## PbSe$_3$ (space group Pnma, #62), Sb atom occupying a Se lattice site (2-fold site), 1-in-24 replacement
DFT (r2SCAN) results
a-axis length: 8.769 Å
unit-cell edge length b: 7.583 Å
cell length c: 7.199 Å
avg. dopant–NN distance (2 neighbors): 2.570 Å
ΔV$_{atom}$/V$_{atom}$: 0.269 %

## Ti$_2$NbMoSe$_8$ (space group Cm, #8)
rMS-RPBEl results
DOS near E$_F$ (about ±0.4 eV): 0.491 states/eV per atom
electron spin polarization in an energy window around E$_F$: 16.64 %
highest spin magnetic moment among all atomic sites: 0.449 μ_B